Computed values

At the scalar-relativistic MP2 level, the isolated neutral Li–Lu diatomic system (b = 0 trajectory on the lowest electronic state found, as a function of relative translational energy) (remark: not checked against measurements) shows a distance of closest approach (at 1000 eV) of 0.3435 Å and a distance of closest approach (at 3000 eV) of 0.2167 Å.
At the scalar-relativistic Hartree-Fock level, the isolated neutral P–Sb diatomic system (b = 0 trajectory on the lowest electronic state found, as a function of relative translational energy) (remark: not checked against measurements) shows a distance of closest approach (at 1 eV) of 1.917 Å, a distance of closest approach (at 3 eV) of 1.802 Å, a distance of closest approach (at 10 eV) of 1.610 Å, a distance of closest approach (at 30 eV) of 1.374 Å, a distance of closest approach (at 100 eV) of 1.064 Å and a distance of closest approach (at 300 eV) of 0.810 Å.
At the scalar-relativistic Hartree-Fock level, the isolated neutral S–Co diatomic system (b = 0 trajectory on the lowest electronic state found, as a function of relative translational energy) (remark: not checked against measurements) shows a distance of closest approach (at 1 eV) of 1.763 Å, a distance of closest approach (at 3 eV) of 1.632 Å, a distance of closest approach (at 10 eV) of 1.416 Å, a distance of closest approach (at 30 eV) of 1.167 Å, a distance of closest approach (at 100 eV) of 0.891 Å and a distance of closest approach (at 300 eV) of 0.688 Å.
According to scalar-relativistic PBE0, the isolated neutral Si–Sb diatomic system (b = 0 trajectory on the lowest electronic state found, as a function of relative translational energy) (remark: not checked against measurements) has a distance of closest approach (at 1 eV) of 1.813 Å, a distance of closest approach (at 3 eV) of 1.732 Å, a distance of closest approach (at 10 eV) of 1.566 Å, a distance of closest approach (at 30 eV) of 1.332 Å, a distance of closest approach (at 100 eV) of 1.036 Å and a distance of closest approach (at 300 eV) of 0.796 Å.
According to scalar-relativistic CCSD(T), an isolated pair of neutral Ni and Mo atoms (lowest electronic state found, head-on collision, by centre-of-mass energy) (remark: not checked against measurements; a point of its curve is missing) has a distance of closest approach (at 1000 eV) of 0.597 Å.
According to scalar-relativistic PBE0, the isolated neutral Sb–Bi diatomic system (b = 0 trajectory on the lowest electronic state found, as a function of relative translational energy) (remark: not checked against measurements; lacks spin-orbit coupling, which matters here) has a distance of closest approach (at 1 eV) of 2.076 Å, a distance of closest approach (at 3 eV) of 1.994 Å, a distance of closest approach (at 10 eV) of 1.821 Å, a distance of closest approach (at 30 eV) of 1.591 Å and a distance of closest approach (at 100 eV) of 1.304 Å.
According to scalar-relativistic LDA, the isolated neutral Si–Hf diatomic system (b = 0 trajectory on the lowest electronic state found, as a function of relative translational energy) (remark: not checked against measurements) has a distance of closest approach (at 300 eV) of 0.787 Å, a distance of closest approach (at 1000 eV) of 0.557 Å and a distance of closest approach (at 3000 eV) of 0.3889 Å.
According to scalar-relativistic CCSD(T), an isolated pair of neutral Na and Nb atoms (lowest electronic state found, head-on collision, by centre-of-mass energy) (remark: not checked against measurements) has a distance of closest approach (at 30 eV) of 1.260 Å, a distance of closest approach (at 100 eV) of 0.948 Å, a distance of closest approach (at 300 eV) of 0.697 Å, a distance of closest approach (at 1000 eV) of 0.4867 Å and a distance of closest approach (at 3000 eV) of 0.3178 Å.
According to scalar-relativistic CCSD(T), the isolated neutral Cl–Rb diatomic system (b = 0 trajectory on the lowest electronic state found, as a function of relative translational energy) (remark: not checked against measurements) has a distance of closest approach (at 1000 eV) of 0.534 Å.
At the scalar-relativistic Hartree-Fock level, the isolated neutral Cl–Zn diatomic system (b = 0 trajectory on the lowest electronic state found, as a function of relative translational energy) (remark: not checked against measurements) shows a distance of closest approach (at 1 eV) of 1.699 Å, a distance of closest approach (at 3 eV) of 1.609 Å, a distance of closest approach (at 10 eV) of 1.431 Å, a distance of closest approach (at 30 eV) of 1.206 Å, a distance of closest approach (at 100 eV) of 0.924 Å and a distance of closest approach (at 300 eV) of 0.701 Å.
At the scalar-relativistic LDA level, the isolated neutral Ge–Cd diatomic system (b = 0 trajectory on the lowest electronic state found, as a function of relative translational energy) (remark: not checked against measurements) shows a distance of closest approach (at 1000 eV) of 0.635 Å and a distance of closest approach (at 3000 eV) of 0.458 Å.
At the scalar-relativistic CCSD(T) level, the isolated neutral Rb–Pd diatomic system (b = 0 trajectory on the lowest electronic state found, as a function of relative translational energy) (remark: not checked against measurements) shows a distance of closest approach (at 1 eV) of 1.961 Å, a distance of closest approach (at 3 eV) of 1.831 Å, a distance of closest approach (at 10 eV) of 1.626 Å, a distance of closest approach (at 30 eV) of 1.401 Å, a distance of closest approach (at 100 eV) of 1.138 Å and a distance of closest approach (at 300 eV) of 0.909 Å.
According to scalar-relativistic PBE0, an isolated pair of neutral Ne and K atoms (lowest electronic state found, head-on collision, by centre-of-mass energy) (remark: not checked against measurements) has a distance of closest approach (at 1000 eV) of 0.384 Å and a distance of closest approach (at 3000 eV) of 0.2339 Å.
According to scalar-relativistic PBE0, the isolated neutral Tc–Te diatomic system (b = 0 trajectory on the lowest electronic state found, as a function of relative translational energy) (remark: not checked against measurements) has a distance of closest approach (at 1000 eV) of 0.709 Å and a distance of closest approach (at 3000 eV) of 0.510 Å.
According to scalar-relativistic CCSD(T), an isolated pair of neutral Co and Ru atoms (lowest electronic state found, head-on collision, by centre-of-mass energy) (remark: not checked against measurements) has a distance of closest approach (at 30 eV) of 1.232 Å, a distance of closest approach (at 1000 eV) of 0.601 Å and a distance of closest approach (at 3000 eV) of 0.4253 Å.
At the scalar-relativistic CCSD(T) level, the isolated neutral Li–Pt diatomic system (b = 0 trajectory on the lowest electronic state found, as a function of relative translational energy) (remark: not checked against measurements) shows a distance of closest approach (at 300 eV) of 0.538 Å, a distance of closest approach (at 1000 eV) of 0.3551 Å and a distance of closest approach (at 3000 eV) of 0.2225 Å.
According to scalar-relativistic MP2, the isolated neutral Sn–Bi diatomic system (b = 0 trajectory on the lowest electronic state found, as a function of relative translational energy) (remark: not checked against measurements) has a distance of closest approach (at 300 eV) of 1.045 Å.
At the scalar-relativistic r2SCAN level, the isolated neutral V–Sb diatomic system (b = 0 trajectory on the lowest electronic state found, as a function of relative translational energy) (remark: not checked against measurements) shows a distance of closest approach (at 300 eV) of 0.855 Å, a distance of closest approach (at 1000 eV) of 0.610 Å and a distance of closest approach (at 3000 eV) of 0.4278 Å.
At the scalar-relativistic CCSD(T) level, the isolated neutral Ne–Tc diatomic system (b = 0 trajectory on the lowest electronic state found, as a function of relative translational energy) (remark: not checked against measurements) shows a distance of closest approach (at 1000 eV) of 0.4765 Å and a distance of closest approach (at 3000 eV) of 0.3113 Å.
At the scalar-relativistic PBE0 level, the isolated neutral Te–Lu diatomic system (b = 0 trajectory on the lowest electronic state found, as a function of relative translational energy) (remark: not checked against measurements) shows a distance of closest approach (at 1 eV) of 2.027 Å, a distance of closest approach (at 3 eV) of 1.953 Å, a distance of closest approach (at 10 eV) of 1.789 Å, a distance of closest approach (at 30 eV) of 1.552 Å, a distance of closest approach (at 100 eV) of 1.251 Å and a distance of closest approach (at 300 eV) of 0.987 Å.
According to scalar-relativistic CCSD(T), the isolated neutral Sc–Kr diatomic system (b = 0 trajectory on the lowest electronic state found, as a function of relative translational energy) (remark: not checked against measurements) has a distance of closest approach (at 1000 eV) of 0.550 Å.
At the scalar-relativistic ωB97M-V level, the isolated neutral Cl–Re diatomic system (b = 0 trajectory on the lowest electronic state found, as a function of relative translational energy) (remark: not checked against measurements) shows a distance of closest approach (at 300 eV) of 0.828 Å, a distance of closest approach (at 1000 eV) of 0.592 Å and a distance of closest approach (at 3000 eV) of 0.4191 Å.
At the scalar-relativistic PBE0 level, the isolated neutral C–Cl diatomic system (b = 0 trajectory on the lowest electronic state found, as a function of relative translational energy) (remark: not checked against measurements) shows a distance of closest approach (at 1 eV) of 1.228 Å, a distance of closest approach (at 3 eV) of 1.183 Å, a distance of closest approach (at 10 eV) of 1.082 Å, a distance of closest approach (at 30 eV) of 0.935 Å, a distance of closest approach (at 100 eV) of 0.727 Å and a distance of closest approach (at 300 eV) of 0.4946 Å.
According to scalar-relativistic MP2, an isolated pair of neutral S and Ta atoms (lowest electronic state found, head-on collision, by centre-of-mass energy) (remark: not checked against measurements) has a distance of closest approach (at 1000 eV) of 0.577 Å.
At the scalar-relativistic MP2 level, the isolated neutral He–W diatomic system (b = 0 trajectory on the lowest electronic state found, as a function of relative translational energy) (remark: not checked against measurements; lacks spin-orbit coupling, which matters here) shows a distance of closest approach (at 1 eV) of 1.817 Å, a distance of closest approach (at 3 eV) of 1.460 Å, a distance of closest approach (at 10 eV) of 1.161 Å, a distance of closest approach (at 30 eV) of 0.918 Å and a distance of closest approach (at 100 eV) of 0.664 Å.
At the scalar-relativistic Hartree-Fock level, the isolated neutral W–Pt diatomic system (b = 0 trajectory on the lowest electronic state found, as a function of relative translational energy) (remark: not checked against measurements; lacks spin-orbit coupling, which matters here) shows a distance of closest approach (at 1 eV) of 2.120 Å, a distance of closest approach (at 3 eV) of 1.950 Å, a distance of closest approach (at 10 eV) of 1.717 Å, a distance of closest approach (at 30 eV) of 1.484 Å and a distance of closest approach (at 100 eV) of 1.227 Å.
According to scalar-relativistic Hartree-Fock, the isolated neutral V–Ta diatomic system (b = 0 trajectory on the lowest electronic state found, as a function of relative translational energy) (remark: not checked against measurements; lacks spin-orbit coupling, which matters here) has a distance of closest approach (at 3 eV) of 1.954 Å, a distance of closest approach (at 10 eV) of 1.578 Å, a distance of closest approach (at 30 eV) of 1.313 Å and a distance of closest approach (at 100 eV) of 1.054 Å.
According to scalar-relativistic MP2, the isolated neutral K–Ir diatomic system (b = 0 trajectory on the lowest electronic state found, as a function of relative translational energy) (remark: not checked against measurements; lacks spin-orbit coupling, which matters here; far from CCSD(T), as second order isn't enough) has a distance of closest approach (at 3 eV) of 1.694 Å and a distance of closest approach (at 10 eV) of 1.520 Å.
At the scalar-relativistic PBE0 level, the isolated neutral S–Pb diatomic system (b = 0 trajectory on the lowest electronic state found, as a function of relative translational energy) (remark: not checked against measurements; lacks spin-orbit coupling, which matters here) shows a distance of closest approach (at 1 eV) of 1.771 Å, a distance of closest approach (at 3 eV) of 1.714 Å, a distance of closest approach (at 10 eV) of 1.580 Å, a distance of closest approach (at 30 eV) of 1.379 Å and a distance of closest approach (at 100 eV) of 1.101 Å.
According to scalar-relativistic ωB97M-V, the isolated neutral F–Ti diatomic system (b = 0 trajectory on the lowest electronic state found, as a function of relative translational energy) (remark: not checked against measurements) has a distance of closest approach (at 1 eV) of 1.300 Å, a distance of closest approach (at 3 eV) of 1.257 Å, a distance of closest approach (at 10 eV) of 1.152 Å, a distance of closest approach (at 30 eV) of 0.984 Å, a distance of closest approach (at 100 eV) of 0.756 Å and a distance of closest approach (at 300 eV) of 0.570 Å.
At the scalar-relativistic PBE0 level, the isolated neutral Zr–Pb diatomic system (b = 0 trajectory on the lowest electronic state found, as a function of relative translational energy) (remark: not checked against measurements) shows a distance of closest approach (at 300 eV) of 0.991 Å, a distance of closest approach (at 1000 eV) of 0.740 Å and a distance of closest approach (at 3000 eV) of 0.538 Å.
At the scalar-relativistic PBE0 level, the isolated neutral Ne–Ba diatomic system (b = 0 trajectory on the lowest electronic state found, as a function of relative translational energy) (remark: not checked against measurements) shows a distance of closest approach (at 1 eV) of 2.224 Å, a distance of closest approach (at 3 eV) of 1.927 Å, a distance of closest approach (at 10 eV) of 1.602 Å, a distance of closest approach (at 30 eV) of 1.289 Å, a distance of closest approach (at 100 eV) of 0.983 Å and a distance of closest approach (at 300 eV) of 0.751 Å.